formula, case, method, remark, result
HCl* → Cl* + H* on Ru(0001), -, harmonic transition-state theory on rev-vdW-DF2, this method missed its lab check on barriers; no saddle was found on the path, "log₁₀ of the forward rate constant kf (s⁻¹) at 200 °C 12.0; log₁₀ of the forward rate constant kf (s⁻¹) at 300 °C 12.3; log₁₀ of the forward rate constant kf (s⁻¹) at 400 °C 12.5; 300 °C reverse rate constant per site at unit coverages, log10(k/s⁻¹) -3.8; log10 of the reactive sticking probability at 300 °C 0.0"
densified SiO2 glass, "reaction Si-O + H2O → Si-OH + H-O of one molecule with one Si-O bond, one bond chosen as representative, 1.61 Å long, coordination 4 O at the attacked Si and 2 Si at the leaving O, angle at that O 143°", PBE0-D3(BJ) on r2SCAN+rVV10 geometries, "barely checked against measurements; the glass is a bond-switching model; other bonds change too; probably about 0.2 eV too low, to judge by coupled cluster on molecules; includes the molecule's move from another atom, where it may react more easily", transition-state energy above the molecule's lowest state beside the bond 1.26 eV
glassy InGaZnO4, "Ga atom (bonded to 4 O; 3.93 Å from the defect) at an O vacancy holding one H (charge -1; as H on metal; the missing O was bonded to 2 Ga and 2 Zn; nearest metals Zn at 2.0 Å, Ga at 2.0 Å, Zn at 2.0 Å, Ga at 2.4 Å and Zn at 3.3 Å)", HSE06 on r2SCAN geometries, "such values missed their lab check; a learned potential made the glass; metals trap two of the electrons, and in HSE06 such forms are almost never as stable as charge +1; the sign means little, as η is near 1", ⁷¹Ga quadrupolar coupling constant C_Q 14.4 MHz
"fluorinated (0001)-oriented alpha-phase Al2O3, fluorine areal density 10.2×10¹⁴ cm⁻²", "ligand transfer F* + AlCl(CH3)2 → Cl* + AlF(CH3)2, which hands Cl to a top Al atom (originally bonded to 2 O and 2 F), surface area of 1.37 nm² per cell", RPBE//r2SCAN+rVV10, not checked against measurements; the starting site has a lower form, ΔE_ads before reaction (negative if bound) -0.76 eV; reaction energy from the separated reactants to the separated products 0.04 eV; E(adsorbed products) − E(separated reactants) -0.78 eV; desorption energy (E_des) of the gas-phase product 0.82 eV
baddeleyite-type hafnium dioxide, "Pb_Hf center, ground-state configuration in each charge state", HSEsol, the supercell may bias an open shell's anisotropy; not checked against measurements, "algebraically smallest eigenvalue of Pij, the elastic dipole tensor, in the +1 charge state with EF at the valence-band edge (positive if the crystal expands) 2.0 eV; intermediate principal component of the defect elastic dipole in charge state +1, Fermi energy at the valence-band maximum, positive for a defect that expands the host 7.8 eV; largest principal value of the elastic dipole tensor in charge state +1 with the Fermi level at the VBM (positive for lattice expansion) 10.2 eV"
"tin-doped phosphorene, tin on the phosphorus site, free-standing monolayer", -, dielectric-dependent range-separated hybrid r2SCAN, depends on the cell's size; such values missed their lab check, acceptor level (0/−) above Ev 1.03 eV; acceptor level (0/−) below Ec 1.12 eV; position of the 0/-1 defect transition level relative to E_vac -4.73 eV
reaction MoHCp(CO)* → MoH(CO)* + (Cp)* on Mo(110), -, r2SCAN+rVV10//rev-vdW-DF2, "the same calculation in rev-vdW-DF2 missed its lab check; the barrier may be too low, as DFT didn't follow the whole path; a much lower path may exist", barrier height from the adsorbed reactant to the transition state 1.64 eV
"fluorine-modified β-Si3N4(10-10), obtained from the clean surface by replacing 0.8 N/nm² with 3 F apiece", surface area of 1.32 nm² per cell, r2SCAN+rVV10, "a rebuilt layer, which a real surface needn't reach", number of back bonds broken in the simulation cell 2
isolated system of one neutral strontium atom and one neutral rhenium atom, "b = 0 trajectory on the lowest electronic state found, as a function of relative translational energy", scalar-relativistic CCSD(T), "not checked against measurements; lacks spin-orbit coupling, which matters here", minimum approach distance at an energy of 1 eV 2.397 Å; minimum approach distance at an energy of 3 eV 1.988 Å; minimum approach distance at an energy of 10 eV 1.704 Å; minimum approach distance at an energy of 30 eV 1.455 Å; minimum approach distance at an energy of 100 eV 1.182 Å
W at the Σ9 (221)[1-10] symmetric tilt grain boundary in fcc Cu, "substituting for Cu, 5.21 solute atoms per nm²", r2SCAN + Landauer transport, this method missed its lab check on pure metals' clean boundaries; may not be converged, ΔRA relative to the clean boundary 0.867 fΩ m²; ASR (area-specific resistance) 1.12 fΩ m²; mean electron reflectivity 56.0 %; ballistic Landauer conductance per unit area 0.5016 ×10¹⁵ S/m²
gas-phase reaction SiBr(NMe2)3 → SiBr(NMe2)2 + NMe2, -, a collision-limit estimate on r2SCAN-D4//PBE0-D3(BJ), not checked against measurements, log₁₀ of the upper-bound high-pressure-limit rate coefficient in s⁻¹ at 200 °C -20.3; log₁₀ of the upper-bound high-pressure-limit rate coefficient in s⁻¹ at 300 °C -13.3; log₁₀ of the upper-bound high-pressure-limit rate coefficient in s⁻¹ at 400 °C -8.3
the gas-phase ion-pair formation e⁻ + Sc(SiMe3)Cl2 → Sc(SiMe3)Cl⁺ (rearranged) + Cl⁻ + e⁻, -, PBE0-D3(BJ)//ωB97X-D3(BJ), not checked against measurements, thermodynamic threshold (T = 0 K) 7.49 eV
"a single Ir adatom at an A step (with a square microfacet), with Ru in every second site of its edge, of Ir(111)", -, transition-state theory on r2SCAN+rVV10 with PBEsol's prefactor, this method missed its lab check on barriers; the slab's magnetism may be an artefact; the added element's arrangement is assumed, edge-diffusion jump rate per path along the base of the step at 25 °C 1.1e-09 s⁻¹; edge-diffusion jump rate per path along the base of the step at 100 °C 2.4e-05 s⁻¹; edge-diffusion jump rate per path along the base of the step at 250 °C 2.2 s⁻¹; edge-diffusion jump rate per path along the base of the step at 400 °C 1200 s⁻¹
Ga/Nb co-doped tetragonal ZrO2 (P42/nmc) with 6.25% Ga and 6.25% Nb on the cation sites, "fully relaxed, single Zr28Ga2Nb2O64 SQS", DFT (LDA), not checked against measurements, "pseudocubic lattice parameter, shortest axis 5.010 Å; middle pseudocubic lattice parameter 5.018 Å; longest pseudocubic lattice parameter 5.127 Å"
F-terminated TiN(111) (a full F monolayer on the sites of the next N layer), "bis(cyclopentadienyl)ruthenium adsorbed, A = 0.93 nm² per cell", rev-vdW-DF2//r2SCAN+rVV10, not checked against measurements, energy change on adsorption of the intact molecule (negative if bound) -0.39 eV
the gas-phase reaction ZrI(OMe)3 → Zr(OMe)3 + I, -, PBE0-D3(BJ), not checked against measurements, BDE_298 355.6 kJ/mol; reaction entropy at 298 K and 1 bar 149 J/(mol K)